- alpha-quartz SiO2 (P3221), P on Si's site next to interstitial O, charge +1, atom: O with 1 O at 1.47 Å and 1 P at 1.58 Å, part of the defect: DFT-r2SCAN ground-state Bader charge of O -0.82 e, Δq_Bader(O) relative to the pristine bulk 0.80 e
- gas-phase dissociative ionization e⁻ + MgCp(SH) → MgCp⁺ + SH + 2 e⁻: PBE0-D3(BJ)//ωB97X-D3(BJ) (remark: not checked against measurements) reaction threshold energy from thermochemistry at 0 K 10.16 eV
- gas-phase dissociation BeMe2⁺ → BeMe + CH3⁺: ωB97M-V//ωB97X-D3(BJ) (remark: not checked against measurements) reaction energy for dissociation at 0 K 3.90 eV
- indium monophosphide (No. 216), ordered alloy formed by replacing 1 out of every 8 In atoms with Sc, neutral In7ScP8 cell of symmetry F-43m, in tension along [111], other stresses relaxed: HSE06 on r2SCAN geometries (remark: on a coarse k-mesh that may miss the band edges) HOMO–LUMO gap at the maximum r2SCAN stress (zero if the dopant introduces carriers) 0.39 eV